[PBEsol on HSE06 geometries] monoclinic HfO2 (P21/c), interstitial Co, charge 0, spin 1/2, about C1 symmetry, nucleus: O with 1 Co at 2.01 Å and 3 Hf at 2.12 to 2.16 Å, 2.01 Å from the atom with the most spin: isotropic hyperfine parameter a for ¹⁷O = -5.18 MHz, anisotropic part b of the ¹⁷O hyperfine interaction (A∥ = a_iso + 2b) = -2.29 MHz, ¹⁷O CQ = -1.94 MHz, spin-up minus spin-down electron count in the atom's Voronoi cell = 0.007 electrons
[hybrid DFT (HSE06)] α-quartz SiO2 (P3221), Al on Si's site next to Al on Si's site, charge -1, spin 1/2, about C1 symmetry, nucleus: O with 1 Si at 1.58 Å and 1 Al at 1.71 Å, 2.67 Å from the atom with the most spin: isotropic hyperfine parameter a for ¹⁷O = -11.4 MHz, anisotropic part b of the ¹⁷O hyperfine interaction (A∥ = a_iso + 2b) = -7.61 MHz, ¹⁷O CQ = -3.48 MHz, electric field gradient asymmetry parameter = 0.15, spin-up minus spin-down electron count in the atom's Voronoi cell = 0.041 electrons, spin-up minus spin-down s occupation in the atom's PAW sphere = 0.002 electrons